Calculated properties

According to r2SCAN with HSE06 band edges, Cd on Sb's site in CdSbS2Cl (space group Pnma) (in the growth that favours it most) (remark: further charges may be stable) has a formation energy with the Fermi level at midgap of 0.55 eV.

According to r2SCAN+rVV10 with HSE06 band edges, the point defect P_{S} in 1T-zirconium disulfide (in the growth that favours it most) has a formation energy with the Fermi level at midgap of 1.11 eV.

At the r2SCAN+rVV10 with HSE06 band edges level, the point defect Se_{Te} in Cu₂HgSiTe₂Se₂ (space group C2) (in the growth that favours it most) shows a formation energy with the Fermi level at midgap of 0.06 eV.

According to r2SCAN with HSE06 band edges, the point defect Mg_{Zn} in Mg₂ZnO₃ (space group P3̄m1) (in the growth that favours it most) (remark: Its formation energy is below zero at every Fermi level, so either the crystal takes up this defect in bulk, or a competing phase that would limit it isn't listed) has a formation energy with the Fermi level at midgap of -0.33 eV.

At the r2SCAN with HSE06 band edges level, the point defect W_{C} in 3C-silicon carbide (in the growth that favours it most) (remark: further charges may be stable) shows a formation energy with the Fermi level at midgap of 8.11 eV.

According to r2SCAN with HSE06 band edges, the point defect Cl_{O} in α-dibismuth trimolybdenum dodecaoxide (site 4e at 0.38 0.21 0.43, in the growth that favours it most) has a formation energy with the Fermi level at midgap of 0.41 eV.

According to r2SCAN+rVV10 with HSE06 band edges, the point defect Hᵢ in CaZn₂Sb₂ (space group P3̄m1) (in the growth that favours it most) (remark: further charges may be stable) has a formation energy with the Fermi level at midgap of 1.45 eV.

At the r2SCAN with HSE06 band edges level, interstitial Cs in CsOH·2H2O (space group Pca21) (in the growth that favours it most) shows a formation energy with the Fermi level at midgap of 1.48 eV.

At the r2SCAN with HSE06 band edges level, the point defect I_{Te} in Cu₂TiTe₃ (space group C2/m) (site 4i at 0.09 0 0.83, in the growth that favours it most) shows a formation energy with the Fermi level at midgap of 0.94 eV.

At the r2SCAN+rVV10 with HSE06 band edges level, the point defect Cl_{S} in Rb₂Pt₃S₄ (space group Fmmm) (in the growth that favours it most) shows a formation energy with the Fermi level at midgap of 2.65 eV.

According to r2SCAN with HSE06 band edges, F on O's site in Y3ONS2 (space group C2/m) (in the growth that favours it most) (remark: further charges may be stable) has a formation energy with the Fermi level at midgap of -1.11 eV.

According to r2SCAN with HSE06 band edges, the point defect Cl_{O} in silver sulfite (space group P2₁/c) (site 4e at 0.31 0.69 0.47, in the growth that favours it most) (remark: further charges may be stable) has a formation energy with the Fermi level at midgap of 1.60 eV.